Calculations on CH2CHCCH(ads) on PtSi(011) (b < a < c setting) with outermost Si layer with r2SCAN+rVV10//rev-vdW-DF2 (remark: the same calculation in rev-vdW-DF2 missed its lab check on binding energies) yield a harmonic free energy of adsorption at 10 Pa and 200 °C of -1.88 eV, a harmonic free energy of adsorption at 10 Pa and 300 °C of -1.59 eV and a harmonic free energy of adsorption at 10 Pa and 400 °C of -1.30 eV.
With optB88-vdW//rev-vdW-DF2, we obtain for the TiI4 adsorbate on (021)-oriented C49 TiSi2 terminated by its Si plane (lattice constants a < c < b) (remark: the same calculation in rev-vdW-DF2 missed its lab check on binding energies; the surface itself rearranges) a harmonic free energy of adsorption at 10 Pa and 200 °C of -0.50 eV, a harmonic free energy of adsorption at 10 Pa and 300 °C of -0.22 eV and a harmonic free energy of adsorption at 10 Pa and 400 °C of 0.07 eV.
With optB88-vdW//rev-vdW-DF2, we obtain for Al(iPr-amd)I2 adsorbed on Al-terminated θ-CuAl2(001) (iPr-amd: N,N'-diisopropylacetamidinate) (remark: the same calculation in rev-vdW-DF2 missed its lab check on binding energies; some starts fell apart, so it may be short-lived) a harmonic free energy of adsorption at 10 Pa and 200 °C of 0.25 eV, a harmonic free energy of adsorption at 10 Pa and 300 °C of 0.62 eV and a harmonic free energy of adsorption at 10 Pa and 400 °C of 0.97 eV.
With r2SCAN+rVV10//rev-vdW-DF2, we obtain for Ru(dmpd)2 adsorbed on Ru(10-11) (dmpd: 2,4-dimethylpentadienyl) (remark: the same calculation in rev-vdW-DF2 missed its lab check on binding energies) a harmonic free energy of adsorption at 10 Pa and 200 °C of -0.48 eV, a harmonic free energy of adsorption at 10 Pa and 300 °C of -0.20 eV and a harmonic free energy of adsorption at 10 Pa and 400 °C of 0.07 eV.
Calculations on surface-bound Al(N(CH3)2)(CH3)2 on Al3Ta (110), Al-terminated with r2SCAN+rVV10//rev-vdW-DF2 (remark: the same calculation in rev-vdW-DF2 missed its lab check on binding energies; some starts fell apart, so it may be short-lived) yield a harmonic free energy of adsorption at 10 Pa and 200 °C of -0.63 eV, a harmonic free energy of adsorption at 10 Pa and 300 °C of -0.32 eV and a harmonic free energy of adsorption at 10 Pa and 400 °C of 0.00 eV.
Calculations on Al(CH3)2Cl on the Al-terminated (100) surface of RuAl with RPBE//rev-vdW-DF2 (remark: the same calculation in rev-vdW-DF2 missed its lab check on binding energies) yield a harmonic free energy of adsorption at 10 Pa and 200 °C of 0.56 eV, a harmonic free energy of adsorption at 10 Pa and 300 °C of 0.86 eV and a harmonic free energy of adsorption at 10 Pa and 400 °C of 1.14 eV.
Calculations on N2H4 adsorbed on the Ir(111) surface with rev-vdW-DF2 (remark: this method missed its lab check on binding energies) yield a harmonic free energy of adsorption at 10 Pa and 200 °C of -0.41 eV, a harmonic free energy of adsorption at 10 Pa and 300 °C of -0.15 eV and a harmonic free energy of adsorption at 10 Pa and 400 °C of 0.11 eV.
Calculations on HN(CH3)2 adsorbed on Si-terminated hexagonal MoSi2(10-11) with r2SCAN+rVV10//rev-vdW-DF2 (remark: the same calculation in rev-vdW-DF2 missed its lab check on binding energies) yield a harmonic free energy of adsorption at 10 Pa and 200 °C of -0.06 eV, a harmonic free energy of adsorption at 10 Pa and 300 °C of 0.19 eV and a harmonic free energy of adsorption at 10 Pa and 400 °C of 0.45 eV.